Simulation summary

Compound; Space group; Theory; Result
manganese rhodium oxide Mn₂RhO₆; P4₂/mnm; r2SCAN+U; "ρ_calc 5.92 g/cm³; formation energy ΔE_cp relative to the most competing phases 27 meV atom⁻¹"
copper hafnium oxide Cu₃HfO₄; C2/m; r2SCAN; "ρ_calc 6.90 g/cm³; formation energy ΔE_cp relative to the most competing phases 100 meV atom⁻¹; cohesive energy 5.39 eV/atom"
tungsten iron boride WFe₂B₂; P4/mbm; r2SCAN; "ρ_calc 10.84 g/cm³; formation energy ΔE_cp relative to the most competing phases 11 meV atom⁻¹; cohesive energy 6.24 eV/atom; density of states at the Fermi level 0.30 per eV per atom"
AlTi₄Si₂N₈; R-3m; r2SCAN; "ρ_calc 4.38 g/cm³; formation energy ΔE_cp relative to the most competing phases 97 meV atom⁻¹; cohesive energy 6.23 eV/atom; density of states at the Fermi level 0.20 per eV per atom"
barium magnesium fluoride Ba₆Mg₁₁F₃₄; P-1; r2SCAN; "ρ_calc 4.30 g/cm³; formation energy ΔE_cp relative to the most competing phases 2 meV atom⁻¹; cohesive energy 5.16 eV/atom"
Tl-Bi compound TlBi₂; P6/mmm; optB86b-vdW; "ρ_calc 10.94 g/cm³; density of states at the Fermi level 0.503 per eV per atom"
Hf₆CCl₁₂; R-3; r2SCAN; "ρ_calc 5.84 g/cm³; formation energy ΔE_cp relative to the most competing phases 99 meV atom⁻¹; cohesive energy 5.06 eV/atom"
osmium gallium phosphide OsGaP; Aea2; r2SCAN; "ρ_calc 10.91 g/cm³; formation energy ΔE_cp relative to the most competing phases 272 meV atom⁻¹; cohesive energy 4.94 eV/atom"
Ru-Os-Ga-Al compound Ru₃OsGa₄Al₄; P4mm; r2SCAN; "ρ_calc 8.79 g/cm³; formation energy ΔE_cp relative to the most competing phases 59 meV atom⁻¹; cohesive energy 4.91 eV/atom; density of states at the Fermi level 0.04 per eV per atom"
Sr₂OBr₂; Ibam; r2SCAN; "ρ_calc 4.24 g/cm³; formation energy ΔE_cp relative to the most competing phases 7 meV atom⁻¹; cohesive energy 4.50 eV/atom"
titanium niobium boride TiNb₂B₄; Immm; r2SCAN; "ρ_calc 6.44 g/cm³; formation energy ΔE_cp relative to the most competing phases 18 meV atom⁻¹; cohesive energy 6.97 eV/atom; density of states at the Fermi level 0.18 per eV per atom"
Mg2Ta2V2O9; P-3c1; r2SCAN; "ρ_calc 6.69 g/cm³; formation energy ΔE_cp relative to the most competing phases 57 meV atom⁻¹; cohesive energy 6.44 eV/atom"